Calculated properties

When the (111) surface of Pa4Tc7Ge6 in Im-3m is calculated with RPBE, the adsorption energy of atomic nitrogen at the GGA-RPBE level is -0.73 eV.